At the vdW-DF-cx level, Mg2SrF6 in P-31m, #162 shows a G_Hill of 31.27 GPa, an isotropic Young's modulus in the Voigt–Reuss–Hill (VRH) scheme of 81.64 GPa, an elastic stiffness constant C11 of 115.4 GPa, an elastic stiffness constant C12 of 53.90 GPa and an elastic stiffness constant C13 of 52.17 GPa.

According to PET-MAD-S 1.6 (machine-learned potential), AuCs2As in Cmcm, #63 has a G_Hill of 7.08 GPa, an isotropic Young's modulus in the Voigt–Reuss–Hill (VRH) scheme of 18.65 GPa, a Poisson's ratio (Voigt–Reuss–Hill average) of 0.316, a longitudinal acoustic velocity (polycrystalline average) of 2.097 km s⁻¹, a polycrystalline transverse sound velocity of 1.087 km s⁻¹ and a Debye temperature ΘD from the average sound velocity of 108.5 K.

At the PET-MAD-S 1.6 (machine-learned potential) level, PdMgTe in F-43m, #216 shows a G_Hill of 28.36 GPa, an isotropic Young's modulus in the Voigt–Reuss–Hill (VRH) scheme of 75.65 GPa, an elastic stiffness constant C11 of 101.6 GPa, an elastic stiffness constant C12 of 62.88 GPa, an elastic stiffness constant C44 of 36.64 GPa and a Poisson's ratio (Voigt–Reuss–Hill average) of 0.334.

At the EAM (force field) level, Au5Pd3Pt4 in Cm, #8 shows a G_Hill of 39.46 GPa, an isotropic Young's modulus in the Voigt–Reuss–Hill (VRH) scheme of 110.9 GPa, a highest Gamma-point phonon wavenumber of the calculated cell of 180.6 cm⁻¹, an excess enthalpy over a mechanical mixture of P-3m1 PtPd2 and P-3m1 PtAu2 of -10.19 meV/atom, a Poisson's ratio (Voigt–Reuss–Hill average) of 0.406 and a longitudinal acoustic velocity (polycrystalline average) of 3.676 km s⁻¹.

According to PET-OMat-S (machine-learned potential), RuTa5 in Cmmm, #65 has a G_Hill of 59.96 GPa, an isotropic Young's modulus in the Voigt–Reuss–Hill (VRH) scheme of 164.2 GPa, a Poisson's ratio (Voigt–Reuss–Hill average) of 0.369, a longitudinal acoustic velocity (polycrystalline average) of 4.250 km s⁻¹, a polycrystalline transverse sound velocity of 1.936 km s⁻¹ and a Debye temperature ΘD from the average sound velocity of 250.7 K.

According to PET-OMAD-S (machine-learned potential), Sn2Cd2CaSr in P3m1, #156 has a G_Hill of 30.40 GPa, an isotropic Young's modulus in the Voigt–Reuss–Hill (VRH) scheme of 74.24 GPa, an elastic stiffness constant C11 of 91.88 GPa, an elastic stiffness constant C12 of 39.22 GPa, an elastic stiffness constant C13 of 20.17 GPa and an elastic stiffness constant C33 of 66.76 GPa.

At the MACE-MPA-0 (machine-learned potential) level, Ni2PtSi in I4/mcm, #140 shows a G_Hill of 78.19 GPa, an isotropic Young's modulus in the Voigt–Reuss–Hill (VRH) scheme of 208.0 GPa, an elastic stiffness constant C11 of 319.6 GPa, an elastic stiffness constant C12 of 128.6 GPa, an elastic stiffness constant C13 of 150.3 GPa and an elastic stiffness constant C33 of 344.7 GPa.

At the DFT-PBEsol level, BNbO4 in F-43m, #216 shows a G_Hill of 35.00 GPa, an isotropic Young's modulus in the Voigt–Reuss–Hill (VRH) scheme of 96.53 GPa, an elastic stiffness constant C11 of 165.1 GPa, an elastic stiffness constant C12 of 117.0 GPa and an elastic stiffness constant C44 of 44.99 GPa.

At the PET-OMat-S+D3(BJ) (machine-learned potential) level, MoCs2OF5 in I4mm, #107 shows a G_Hill of 4.63 GPa, an isotropic Young's modulus in the Voigt–Reuss–Hill (VRH) scheme of 12.57 GPa, an elastic stiffness constant C11 of 21.85 GPa, an elastic stiffness constant C12 of 11.77 GPa, an elastic stiffness constant C13 of 11.47 GPa and an elastic stiffness constant C33 of 19.48 GPa.

At the PET-OMat-S (machine-learned potential) level, MnNiCaGe2 in I-4m2, #119 shows a G_Hill of 40.97 GPa, an isotropic Young's modulus in the Voigt–Reuss–Hill (VRH) scheme of 102.2 GPa, an elastic stiffness constant C11 of 119.0 GPa, an elastic stiffness constant C12 of 28.96 GPa, an elastic stiffness constant C13 of 49.53 GPa and an elastic stiffness constant C33 of 114.7 GPa.

At the SevenNet-0 (machine-learned potential) level, PtRh5 in Cmmm, #65 shows a G_Hill of 64.31 GPa, an isotropic Young's modulus in the Voigt–Reuss–Hill (VRH) scheme of 178.3 GPa, a Poisson's ratio (Voigt–Reuss–Hill average) of 0.386, a longitudinal acoustic velocity (polycrystalline average) of 5.057 km s⁻¹, a polycrystalline transverse sound velocity of 2.178 km s⁻¹ and a Debye temperature ΘD from the average sound velocity of 300.6 K.

At the MACE-MPA-0 (machine-learned potential) level, Hf4Sr3BaO12 in P4/mmm, #123 shows a G_Hill of 98.19 GPa, an isotropic Young's modulus in the Voigt–Reuss–Hill (VRH) scheme of 245.2 GPa, an elastic stiffness constant C11 of 324.4 GPa, an elastic stiffness constant C12 of 82.82 GPa, an elastic stiffness constant C13 of 81.32 GPa and an elastic stiffness constant C33 of 323.1 GPa.

According to PET-OMAD-S (machine-learned potential), GaCuY2 in Fm-3m, #225 has a G_Hill of 32.99 GPa, an isotropic Young's modulus in the Voigt–Reuss–Hill (VRH) scheme of 84.91 GPa, an elastic stiffness constant C11 of 98.11 GPa, an elastic stiffness constant C12 of 50.58 GPa, an elastic stiffness constant C44 of 41.09 GPa and a Poisson's ratio (Voigt–Reuss–Hill average) of 0.287.

At the DFT-PBEsol level, ZrHfNaN3 in C2/m, #12 shows a G_Hill of 89.26 GPa, an isotropic Young's modulus in the Voigt–Reuss–Hill (VRH) scheme of 221.0 GPa, a highest Gamma-point phonon wavenumber of the calculated cell of 664.3 cm⁻¹, an excess enthalpy over a mechanical mixture of P-3m1 NaHf2N3 and P-3m1 NaZr2N3 of 0.912 meV/atom, a Poisson's ratio (Voigt–Reuss–Hill average) of 0.238 and a longitudinal acoustic velocity (polycrystalline average) of 5.937 km s⁻¹.

At the optPBE-vdW level, NbCaSbO6 in Cm, #8 shows a G_Hill of 46.73 GPa, an isotropic Young's modulus in the Voigt–Reuss–Hill (VRH) scheme of 119.8 GPa, an excess enthalpy over a mechanical mixture of C2/m CaNb2O6 and C2/m CaSb2O6 of 21.18 meV/atom, a Poisson's ratio (Voigt–Reuss–Hill average) of 0.282, a longitudinal acoustic velocity (polycrystalline average) of 5.819 km s⁻¹ and a polycrystalline transverse sound velocity of 3.208 km s⁻¹.

According to MACE-MPA-0 (machine-learned potential), SnNi4Y in Cmmm, #65 has a G_Hill of 60.34 GPa, an isotropic Young's modulus in the Voigt–Reuss–Hill (VRH) scheme of 156.4 GPa, a Poisson's ratio (Voigt–Reuss–Hill average) of 0.296, a longitudinal acoustic velocity (polycrystalline average) of 5.123 km s⁻¹, a polycrystalline transverse sound velocity of 2.756 km s⁻¹ and a Debye temperature ΘD from the average sound velocity of 368.1 K.

At the GFN1-xTB (tight binding) level, ordered InP0.8Sb0.2 in I-4, #82 shows a G_Hill of 19.86 GPa, an isotropic Young's modulus in the Voigt–Reuss–Hill (VRH) scheme of 53.94 GPa, an elastic stiffness constant C11 of 84.44 GPa, an elastic stiffness constant C12 of 50.55 GPa, an elastic stiffness constant C13 of 54.17 GPa and an elastic stiffness constant C33 of 83.08 GPa.

According to PET-OMat-S (machine-learned potential), Sn2LiNaBr6 in R3, #146 has a G_Hill of 4.72 GPa, an isotropic Young's modulus in the Voigt–Reuss–Hill (VRH) scheme of 12.14 GPa, an elastic stiffness constant C11 of 16.51 GPa, an elastic stiffness constant C12 of 8.56 GPa, an elastic stiffness constant C13 of 5.17 GPa and an elastic stiffness constant C33 of 15.02 GPa.

According to MACE-MPA-0 (machine-learned potential), ordered Mg0.5Hg0.5Te in C2/m, #12 has a G_Hill of 9.33 GPa, an isotropic Young's modulus in the Voigt–Reuss–Hill (VRH) scheme of 24.91 GPa, a Poisson's ratio (Voigt–Reuss–Hill average) of 0.335, a longitudinal acoustic velocity (polycrystalline average) of 2.436 km s⁻¹, a polycrystalline transverse sound velocity of 1.214 km s⁻¹ and a Debye temperature ΘD from the average sound velocity of 128.4 K.

At the PET-MAD-S 1.6+D3(BJ) (machine-learned potential) level, CdLiFrTeSe in C222_1, #20 shows a G_Hill of 14.53 GPa, an isotropic Young's modulus in the Voigt–Reuss–Hill (VRH) scheme of 36.10 GPa, a Poisson's ratio (Voigt–Reuss–Hill average) of 0.242, a longitudinal acoustic velocity (polycrystalline average) of 2.728 km s⁻¹, a polycrystalline transverse sound velocity of 1.591 km s⁻¹ and a Debye temperature ΘD from the average sound velocity of 165.9 K.

At the PET-OMat-S (machine-learned potential) level, YRbO2 in P6_3/mmc, #194 shows a G_Hill of 44.21 GPa, an isotropic Young's modulus in the Voigt–Reuss–Hill (VRH) scheme of 111.4 GPa, an elastic stiffness constant C11 of 176.2 GPa, an elastic stiffness constant C12 of 50.37 GPa, an elastic stiffness constant C13 of 27.98 GPa and an elastic stiffness constant C33 of 139.2 GPa.

At the PET-OMat-S (machine-learned potential) level, CaHfIr in P4/nmm shows a G_Hill of 21.54 GPa, an isotropic Young's modulus in the Voigt–Reuss–Hill (VRH) scheme of 58.43 GPa, an elastic stiffness constant C11 of 112.8 GPa, an elastic stiffness constant C12 of 71.48 GPa, an elastic stiffness constant C13 of 50.13 GPa and an elastic stiffness constant C33 of 71.62 GPa.

At the PET-MAD-S 1.6 (machine-learned potential) level, In3CuLu in I4mm, #107 shows a G_Hill of 26.38 GPa, an isotropic Young's modulus in the Voigt–Reuss–Hill (VRH) scheme of 70.53 GPa, an elastic stiffness constant C11 of 109.8 GPa, an elastic stiffness constant C12 of 55.05 GPa, an elastic stiffness constant C13 of 52.47 GPa and an elastic stiffness constant C33 of 108.5 GPa.

At the DFT-r2SCAN level, AgCu2AsO4 in Pmn21 shows a G_Hill of 27.39 GPa, an isotropic Young's modulus in the Voigt–Reuss–Hill (VRH) scheme of 74.65 GPa, a Poisson's ratio (Voigt–Reuss–Hill average) of 0.363, a longitudinal acoustic velocity (polycrystalline average) of 4.531 km s⁻¹, a polycrystalline transverse sound velocity of 2.102 km s⁻¹ and a Debye temperature ΘD from the average sound velocity of 303.6 K.

At the DFT (LDA) level, SnCaS2 in P4/mmm, #123 shows a G_Hill of 36.05 GPa, an isotropic Young's modulus in the Voigt–Reuss–Hill (VRH) scheme of 91.48 GPa, an elastic stiffness constant C11 of 117.2 GPa, an elastic stiffness constant C12 of 59.17 GPa, an elastic stiffness constant C13 of 20.68 GPa and an elastic stiffness constant C33 of 158.2 GPa.

At the EAM (force field) level, Pt8PdAu3 in C2/m shows a G_Hill of 42.56 GPa, an isotropic Young's modulus in the Voigt–Reuss–Hill (VRH) scheme of 120.2 GPa, a highest Gamma-point phonon wavenumber of the calculated cell of 166.7 cm⁻¹, an excess enthalpy over a mechanical mixture of I4/mmm Pt2Pd and I4/mmm Pt2Au of -0.264 meV/atom, a Poisson's ratio (Voigt–Reuss–Hill average) of 0.412 and a longitudinal acoustic velocity (polycrystalline average) of 3.763 km s⁻¹.

At the DFT-r2SCAN level, Au3RhV4 in I4/mmm, #139 shows a G_Hill of 101.2 GPa, an isotropic Young's modulus in the Voigt–Reuss–Hill (VRH) scheme of 262.2 GPa, an elastic stiffness constant C11 of 404.5 GPa, an elastic stiffness constant C12 of 85.33 GPa, an elastic stiffness constant C13 of 154.7 GPa and an elastic stiffness constant C33 of 323.8 GPa.

At the PET-MAD-S 1.6+D3(BJ) (machine-learned potential) level, ZnAt2 in P42/nmc shows a G_Hill of 7.64 GPa, an isotropic Young's modulus in the Voigt–Reuss–Hill (VRH) scheme of 20.40 GPa, an elastic stiffness constant C11 of 39.69 GPa, an elastic stiffness constant C12 of 8.94 GPa, an elastic stiffness constant C13 of 16.33 GPa and an elastic stiffness constant C33 of 25.27 GPa.

At the SevenNet-l3i5 (machine-learned potential) level, InPdSr in P-6m2, #187 (remark: doubtful: it relaxed to a cell whose proportions differ from the given one's by over 8%) shows a G_Hill of 14.59 GPa, an isotropic Young's modulus in the Voigt–Reuss–Hill (VRH) scheme of 39.35 GPa, an elastic stiffness constant C11 of 90.03 GPa, an elastic stiffness constant C12 of 61.16 GPa, an elastic stiffness constant C13 of 34.38 GPa and an elastic stiffness constant C33 of 33.99 GPa.

At the PET-OMat-S (machine-learned potential) level, Zn3Mg2S4Se in Imm2, #44 shows a G_Hill of 25.25 GPa, an isotropic Young's modulus in the Voigt–Reuss–Hill (VRH) scheme of 66.43 GPa, a Poisson's ratio (Voigt–Reuss–Hill average) of 0.316, a longitudinal acoustic velocity (polycrystalline average) of 5.243 km s⁻¹, a polycrystalline transverse sound velocity of 2.722 km s⁻¹ and a Debye temperature ΘD from the average sound velocity of 323.6 K.

At the DFT-PBEsol level, AlIrRuHf in F-43m, #216 shows a G_Hill of 122.3 GPa, an isotropic Young's modulus in the Voigt–Reuss–Hill (VRH) scheme of 311.7 GPa, an elastic stiffness constant C11 of 397.3 GPa, an elastic stiffness constant C12 of 146.7 GPa, an elastic stiffness constant C44 of 120.3 GPa and a Poisson's ratio (Voigt–Reuss–Hill average) of 0.274.

According to PET-OMAD-S (machine-learned potential), ScBS3 in C2/m, #12 has a G_Hill of 47.77 GPa, an isotropic Young's modulus in the Voigt–Reuss–Hill (VRH) scheme of 120.2 GPa, a Poisson's ratio (Voigt–Reuss–Hill average) of 0.259, a longitudinal acoustic velocity (polycrystalline average) of 6.807 km s⁻¹, a polycrystalline transverse sound velocity of 3.884 km s⁻¹ and a Debye temperature ΘD from the average sound velocity of 510.7 K.